Compound; Space group; Theory; Remark; Energy of mixing from Cr2Fe and Mo2Fe in the Fmmm structure [meV/atom]
orthorhombic Cr3MoFe2; Amm2; r2SCAN; doubtful: the cell and its end members may not have kept one structure; -80.11